Computed values

Cr2NiIn (Cmm2, No. 35)
functional: r2SCAN
calculated bandgap energy: 0.0 eV

Be3P2 (I41/acd, No. 142)
functional: r2SCAN
net spin moment: 0.0 Bohr magnetons per atom

Ca3Ag4Si3 (Cmcm, No. 63)
functional: r2SCAN
calculated bandgap energy: 0.0 eV

CaBi(AsO4)Cl2 (P-1, No. 2)
functional: r2SCAN+rVV10
mean atomic volume: 19 Å³ per atom